First-principles data

Cr3N2, (0001)-oriented film, about 7 Å thick, with C for the outermost N
functional: hybrid DFT (HSE06)
work function: 6.18 eV

HfSeTe in Cm
functional: rVV10
density of states within about 0.4 eV of the Fermi level: 0.213 states/eV per atom

ordered KCu2NbTe0.5Se3.5 in P1, No. 1, close pair
functional: hybrid DFT (HSE06)
calculated widest gap near the Fermi level: 2.189 eV
calculated gap between filled and empty levels: 2.189 eV
interaction energy of the pair (negative for attraction): -0.033 eV

Mg2ZnSi in Amm2, No. 38, (010) face, 5.8 Å film
functional: HISS
work function: 4.17 eV

CrB-type ScSi, lead atom occupying a scandium lattice site (PbSc), 1 in 14
functional: DFT (r2SCAN)
lattice constant a: 4.044 Å
lattice constant b: 9.945 Å
lattice constant c: 3.676 Å
mean distance from the doped site to its 7 nearest neighbours: 3.003 Å
change in volume per atom: 2.180 %

Nb4Ru in P-1, No. 2, neutral interstitial hydrogen atom (H_i), 35-atom cell, Ru-rich
functional: hybrid DFT (HSE06)
remark: doubtful: it includes the strain energy of another functional's geometry
formation energy: -0.28 eV

V4Rh5 in I4/mmm, (100) surface, 8.0 Å film
functional: DFT (r2SCAN)
density of states within about 0.2 eV of the Fermi level: 1.281 states/eV per atom

Rb2InBiI6 in Fm-3m, No. 225
functional: PET-OMat-S (machine-learned potential)
volume: 51.6 Å³ per atom

Sr2PdCuAs2 in P-6m2, No. 187, (11-20) face, 6.3 Å film
functional: DFT (LDA)
density of states within about 0.2 eV of the Fermi level: 0.749 states/eV per atom

ordered ZnS0.25Se0.75 in P3m1, No. 156, (11-20) face, 5.9 Å film
functional: hybrid DFT (HSE06)
calculated band gap: 3.39 eV

In2SeS4 in I4/m, No. 87
functional: PET-OMat-S (machine-learned potential)
volume: 26.2 Å³ per atom

YAuIn in P31m, neutral Y vacancy, 27-atom cell, from the pure elements
functional: DFT-PBEsol
formation energy: 3.16 eV

Sc3Rh4Cu in R-3m, No. 166, (10-10) face, 5.1 Å film
functional: rev-vdW-DF2
work function: 4.03 eV

Sr2CaZn9 in C2/m
functional: SevenNet-l3i5 (machine-learned potential)
bulk modulus: 46 GPa

Ta3Ru in P4/mmm, Au substituting for Ru, 1 in 8
functional: DFT-PBEsol
density of states within about 0.4 eV of the Fermi level: 0.622 states/eV per atom

Ta2Al in I41/amd, No. 141, (001) face, 12.9 Å film
functional: v2-sregTM
density of states within about 0.2 eV of the Fermi level: 0.598 states/eV per atom